DFT results

YScSi2O4N2 (C2/c), temperature: 300 by DFT-HSE06 → lattice thermal conductivity along c at 300 K by the Boltzmann equation in HSE06 11.86 W/(m K)
HgAl<sub>2</sub>SnP<sub>4</sub> (No. 82), temperature: 300, grain: 50 by DFT-HSE06 → lattice thermal conductivity along c at 300 K by the Boltzmann equation in HSE06 8.82 W/(m K), share of the lattice thermal conductivity in HSE06 at 300 K that is left in grains of 50 nm 28 %
ScTa<sub>3</sub>O<sub>6</sub> (No. 182), temperature: 300 by DFT-HSE06 → lattice thermal conductivity along c at 300 K by the Boltzmann equation in HSE06 9.03 W/(m K)
zircon-type tantalum borate, temperature: 300 by DFT-HSE06 → lattice thermal conductivity along c at 300 K by the Boltzmann equation in HSE06 55.72 W/(m K)
BaLa3LuSi3O13 (P21), temperature: 300 by DFT-HSE06 → lattice thermal conductivity along c at 300 K by the Boltzmann equation in HSE06 1.34 W/(m K)
InAl<sub>4</sub>N<sub>5</sub> (No. 4), temperature: 300, grain: 20 by DFT-HSE06 → lattice thermal conductivity along c at 300 K by the Boltzmann equation in HSE06 64.43 W/(m K)
Be<sub>2</sub>NiO<sub>3</sub> (No. 115), temperature: 300 by DFT-HSE06 → lattice thermal conductivity along c at 300 K by the Boltzmann equation in HSE06 41.66 W/(m K)
MoSiN<sub>4</sub> (No. 160), temperature: 300, grain: 20 by DFT-HSE06 → lattice thermal conductivity along c at 300 K by the Boltzmann equation in HSE06 110.37 W/(m K)
Mg<sub>12</sub>Se<sub>2</sub>S<sub>21</sub> (No. 143), temperature: 300 by DFT-HSE06 → lattice thermal conductivity along c at 300 K by the Boltzmann equation in HSE06 1.61 W/(m K)
TlCuCd<sub>2</sub>Sb<sub>2</sub>Se<sub>4</sub>S<sub>2</sub> (No. 82), temperature: 300 by DFT-HSE06 → lattice thermal conductivity along c at 300 K by the Boltzmann equation in HSE06 0.28 W/(m K)
GaHf<sub>2</sub>SbO<sub>8</sub> (No. 71), temperature: 300 by DFT-HSE06 → lattice thermal conductivity along c at 300 K by the Boltzmann equation in HSE06 19.59 W/(m K)
K<sub>2</sub>MgS<sub>2</sub> (No. 72), temperature: 300 by DFT-HSE06 → lattice thermal conductivity along c at 300 K by the Boltzmann equation in HSE06 1.94 W/(m K)